Compound	Space group	Theory	Result
Mn3Co20B6	Fm-3m	r2SCAN	NN Co–B separation 2.07 angstrom; NN Mn–Co separation 2.41 angstrom
Sr2Ag5In5	Pmmm	r2SCAN	reflectance at a wavelength of 450 nm 61 %; reflectance at a wavelength of 550 nm 67 %; reflectance at a wavelength of 633 nm 63 %; reflectance at a wavelength of 650 nm 62 %
Ba3SrGe2O8	P-3m1	r2SCAN	principal component of the electric field gradient at the strontium site -6.78 ×10²¹ V/m²; asymmetry parameter of the electric field gradient at Sr 0.00; magnitude of the Sr quadrupole coupling constant 50.0 MHz; max. NQR freq. (Sr) 8.33 MHz; principal component of the electric field gradient at the germanium site -4.90 ×10²¹ V/m²; asymmetry parameter of the electric field gradient at Ge 0.00
Ti2V4C3P3	C2/c	r2SCAN	ε′(633 nm) 2.1; Im(ε) at 633 nm 20
Mg2HfAu3	P4/mmm	r2SCAN	magnitude of m_s(Hf) with SOC 0.31 Bohr magnetons
Rb4PoSe	P4/mmm	r2SCAN+rVV10 shifted to the HSE06 gap	calculated absorption onset relative to the band gap 0.33 eV; energy at which direct absorption first reaches 10 per micrometre 3.28 eV; coefficient of direct absorption for 589 nm light 0.00 per μm; ideal solar cell efficiency for a 0.5 μm thick absorber with direct absorption only 11.6 %
C9H5NO3	Pbcn	r2SCAN+rVV10	NN C–H separation 1.08 angstrom; NN C–O separation 1.20 angstrom; NN C–N separation 1.36 angstrom
Y3Zn	P4/mmm	r2SCAN	B_0 45 GPa
TiRh4Zn2Ge	P4/mmm	r2SCAN	bare Drude plasma energy 3.79 eV; smallest principal Drude plasma energy ħω_p 3.58 eV; energy of the lowest plasmon mode 13.67 eV; opaque-surface solar absorptance α_sol 48 %; daylight transmittance of a 10 nm film 18 %; spectral width of the hyperbolic regime 0.00 eV
MnSc2S4	Fd-3m	r2SCAN	bulk-to-shear modulus ratio 2.58; longitudinal sound velocity 6.17 km/s; shear-wave speed c_s 3.12 km/s; average acoustic velocity 3.50 km/s; Debye temperature 376 K; minimal lattice thermal conductivity (k_min) 0.90 W/mK
La2Cu5Ge3	Ibam	r2SCAN	NN Cu–Ge separation 2.42 angstrom; NN La–Ge separation 3.18 angstrom
SrMgMn(PO4)2	P-1	r2SCAN+U	effective mass of holes at 5° to the b-axis 30 m0
BaSrCoF6	P-31c	HSE06	calculated energy band gap 5.2 eV
Ce2NCl2F	Ibam	r2SCAN+U shifted to the HSE06 gap	refractive index in the long-wavelength limit 2.00; electronic dielectric constant 3.98; refractive index at a wavelength of 589 nm 2.04; birefringence Δn at long wavelengths 0.063; birefringence at 589 nm 0.074; Abbe number 33
monostrontium ruthenate	Cmcm	HSE06	calculated smallest valence-to-conduction band separation at the same k-point 1.96 eV
Rh3Pt2B2	C2/m	r2SCAN	spontaneous magnetization 0.064 T; spin polarization at the Fermi level -11 %